Computed values

We ran PET-OMat-S (machine-learned potential) on GaAl2B2P5 in R3m (remark: without LO-TO splitting) and found that its highest Γ-point phonon frequency is 749 cm^-1.